Calculated properties

| formula | space group | system | theory | calculated band gap [eV] |
|---|---|---|---|---|
| hexagonal Ti4AlC2S | P-6m2 | - | HISS | 0.00 |
| Sn2TiPtS4Te4 | Cm | - | DFT-PBEsol | 0.00 |
| hexagonal SrPdSb | P-6m2 | - | hybrid DFT (HSE06) | 0.00 |
| Rh3Sn4 | - | film with its surfaces parallel to the (100) planes, about 12 Å thick, with Co for the outermost Rh | WC | 0.00 |
| SnGe2C4Si | I-4 | - | HSE12 | 2.63 |
| monoclinic Pb3Zn2S5 (010) surface | C2/m | 8.2 Å film | DFT (r2SCAN) | 1.80 |
| cubic SrRhAs | P213 | - | hybrid DFT (HSE06) | 0.00 |
| tetragonal Sc4Zr5 (110) surface | I4/mmm | 13.5 Å film | WC | 0.00 |
| monoclinic HfTi2VSe8 | P2/m | - | r2SCAN+D3(BJ) | 0.00 |
| tetragonal Cr2Ga | I4/mmm | - | DFT (r2SCAN) | 0.00 |
| tetragonal BeCu2I4 (101) surface | I-42m | 21.0 Å film | DFT (r2SCAN) | 2.90 |
| orthorhombic Cs2TlSb (100) surface | Imm2 | 11.5 Å film | HISS+SOC | 0.50 |